First-principles data

With r²SCAN+rVV10, we obtain for Si(OEt)4 adsorbed on α-cristobalite SiO2(101) with 4.9 single silanols per nm² (coverage 0.61 per nm², intact) (remark: this method missed its lab check) an E_ads (negative for stable adsorption) of -1.34 eV.